Simulation summary

Within DFT-PBE, Na5MnO5 (C2/c) (spins ferromagnetic) (remark: doubtful: it includes the strain energy of another functional's geometry) is found to have an E_f of -1.50 eV atom⁻¹.

strontium aluminum niobium oxide (Sr₂AlNbO₆) (P4/mmm) was studied in PET-OMat-S (machine-learned potential), where its Voigt–Reuss–Hill shear modulus equals 105.2 GPa, its Hill-averaged Young's modulus equals 259.7 GPa, its C11 equals 321.6 GPa, its C12 equals 86.75 GPa, its C13 equals 96.05 GPa and its C33 equals 271.6 GPa.

strontium calcium oxide (Sr₂CaO₃) (P3̄m1) was studied in rigid-ion Morse (force field), where its bulk modulus equals 88 GPa.

Within DFT-PBE, cubic CdSe (F4̄3m) (using the CdS cell parameters) is found to have a mean NN distance of 2.569 Å and an average Se-site bond length (4 nearest neighbors) of 2.569 Å.

Within DFT-PBEsol, Pd (Fd3̄m) (remark: without LO-TO splitting) is found to have a maximum zone-center phonon frequency (no LO-TO splitting) of 360 cm⁻¹.

cobalt phosphide (Co₂P) (Pnma) (under uniaxial strain of -1.5% in the [001] direction) was studied in DFT-PBEsol (remark: doubtful), where its N(E) within ~0.4 eV of E_F equals 0.945 states/eV per atom.

Within DFT-PBE, ordered Sn₀.₂Si₀.₈C (P3m1) (under uniaxial strain of +4.5% in the [112̄0] direction) is found to have an average electron effective mass of 0.45 m0.

Within DFT-PBEsol, Zn₂Mg₂S₃Se (P3m1) (under biaxial strain of +2.4% in the (101̄0) plane) is found to have a directional harmonic mean hole mass ⟨1/m_h*⟩⁻¹ of 0.552 m0, a total energy per atom referenced to zero strain of 7.304 meV per atom and an average of the two in-plane principal stresses (tension taken as positive) of 2.386 GPa.

HfSSe (P3m1) was studied in SevenNet-l3i5+D3(BJ) (machine-learned potential), where its Voigt–Reuss–Hill shear modulus equals 25.20 GPa, its Hill-averaged Young's modulus equals 63.43 GPa, its C11 equals 118.1 GPa, its C12 equals 34.03 GPa, its C13 equals 17.53 GPa and its C33 equals 53.97 GPa.

As measured, unstrained PbCl2 (orthorhombic, Pnma) has a band gap of 4.88 eV (298 K). Within HSE06@PBE, cotunnite (PbCl₂) (Pnma) (under uniaxial strain of +1.6% in the [100] direction) is found to have a calculated E_g^dir of 5.000 eV.

Mo₂W₂S₃Se₅ (Cm) (+2% (100) biaxial strain, out-of-plane dimension fixed) was studied in PBE+D3(BJ), where its average electron effective mass equals 0.59 m0.

CaF2-type Al₂Pt was studied in DFT-PBE, where its bulk modulus equals 130 GPa.

Within WC, intermetallic PdIn (Pm3̄m) (under biaxial strain of +3% in the (001) plane) is found to have a lowest zone-centre optic mode frequency (negative when imaginary) of 130.4 cm⁻¹.

Within GW (G0W0@PBE), ordered Cd₀.₅Hg₀.₅Br₂ (P4̄m2) (under biaxial strain of +1.5% in the (001) plane) is found to have a calculated E_g^dir of 3.103 eV.

hexagonal close-packed Y was studied in DFT-PBE (remark: without LO-TO splitting), where its maximum zone-center phonon frequency (no LO-TO splitting) equals 152 cm⁻¹.

Within DFT-PBEsol, Cs₂TeCl₃Br₃ (R3m) is found to have a Debye temperature from elastic constants of 128.6 K.

Within revPBE, CuGaSeTe (I212121) (+1% biaxial strain in the (001) plane) is found to have a volume of 26.8 Å³ per atom.

ordered Mg₀.₅Zn₀.₅O (C2/m) (under biaxial strain of -1.5% in the (001) plane) was studied in PET-MAD-S 1.6 (machine-learned potential), where its total energy per atom referenced to zero strain equals 4.432 meV per atom and its average of the two in-plane principal stresses (tension taken as positive) equals -5.123 GPa.

In the lab, unstrained MgTiO3 (R-3) shows a band gap of 3.7 eV (298 K). magnesium titanium oxide (MgTiO₃) (C2/m) (under biaxial strain of +4.5% in the (001) plane) was studied in hybrid DFT (HSE06), where its calculated E_g equals 4.58 eV.

Measurements on Ag (Fm-3m) find a bulk modulus of 100 GPa (approximate value). Within DFT-PBE, face-centered cubic Ag is found to have a bulk modulus of 93 GPa.

tungsten vanadium selenide (WVSe₄) (Cmmm) was studied in DFT (LDA) (remark: doubtful: it includes the strain energy of another functional's geometry), where its E_f equals -0.30 eV atom⁻¹.

VTiCN (P4/mmm) was studied in PET-MAD-S 1.6 (machine-learned potential), where its C44 equals 111.5 GPa, its ν_H equals 0.250, its longitudinal wave speed c_L in a polycrystal equals 8.960 km/s, its v_t (polycrystal) equals 5.171 km/s and its Debye temperature from elastic constants equals 812.2 K.

Mn2PI (Cm) was studied in DFT-PBEsol (remark: doubtful: it includes the strain energy of another functional's geometry), where its E_f equals -0.17 eV atom⁻¹.

Within PET-OMat-S (machine-learned potential), Cd3HgS2Se2 (Pm) is found to have a Voigt–Reuss–Hill shear modulus of 15.43 GPa, a Hill-averaged Young's modulus of 41.78 GPa, a ν_H of 0.354, a longitudinal wave speed c_L in a polycrystal of 3.494 km/s, a v_t (polycrystal) of 1.662 km/s and a Debye temperature from elastic constants of 182.8 K.

Within revPBE+D3(BJ), hcp Cd (under biaxial strain of -3% in the (101̄0) plane) is found to have a N(E) within ~0.2 eV of E_F of 0.302 states/eV per atom.

PtSi (Pm-3m) was studied in PET-OMAD-S (machine-learned potential), where its Debye temperature from elastic constants equals 154.5 K.

Within MACE-MPA-0 (machine-learned potential), NiFe (Pm-3m) is found to have an E_f of 0.06 eV atom⁻¹.

Within DFT (r2SCAN), Al₂In₂SbAs₃ (Pm) is found to have an average electron effective mass of 0.09 m0.

As measured, ZnSnO3 (R3c) has a band gap of 3.4 eV. ZnSnO3 (R3c) was studied in DFT (LDA), where its calculated E_g equals 1.21 eV.

Within SevenNet-l3i5+D3(BJ) (machine-learned potential), AlGa₃PAs₃ (Cm) (+2.4% (010) biaxial strain, out-of-plane dimension fixed) is found to have a total energy per atom referenced to zero strain of 12.54 meV per atom and an average of the two in-plane principal stresses (tension taken as positive) of 3.622 GPa.

intermetallic Mg₂AuAg (Fm3̄m) (under biaxial strain of +3% in the (111) plane) was studied in DFT (LDA), where its cell length a equals 6.535 Å, its density equals 8.425 g/cm3, its mean NN distance equals 2.743 Å, its shortest Mg–neighbor distance in the first coordination shell equals 2.742 Å, its longest Mg bond length in the first coordination shell equals 2.858 Å and its out-of-plane strain normal to (111) equals -1.605 %.

Within DFT (r2SCAN), intermetallic W₃Ta₅ (P2/m) is found to have a volume of 17.2 Å³ per atom.